DFT results

tetragonal AgO₂STl₅ (#123) by DFT (PBEsol) → density of states within about 0.4 eV of the Fermi energy 0.150 states/eV per atom
CaLaYAg (P4mm), (110) surface, 12.8 Å film by HSE06 hybrid DFT → work function φ 2.89 eV
orthorhombic Co₅FeNi₆ (#71) by r2SCAN meta-GGA → density of states within about 0.4 eV of the Fermi energy 0.746 states/eV per atom, spin polarisation near the Fermi level -64.30 %, maximum local spin moment 3.051 μB
tetragonal Ag₂BInS₄ (#82) by r2SCAN+D4 → effective mass of electrons 0.20 m_0
L21 AlCu₂Ti by HSE06 hybrid DFT → density of states within about 0.4 eV of the Fermi energy 0.321 states/eV per atom
monoclinic CHf₄N₃ (#12), Vac_N× center (site 4 of 4), 48-atom supercell, referenced to the pure elements by DFT (PBEsol) → energy of formation 3.25 eV
monoclinic Fe₂MnNiPt₂ (#10) by r2SCAN meta-GGA → density of states within about 0.4 eV of the Fermi energy 0.663 states/eV per atom, maximum local spin moment 4.087 μB
monoclinic C₂NSi₃W₆ (#3) by rev-vdW-DF2 → density of states within about 0.4 eV of the Fermi energy 0.478 states/eV per atom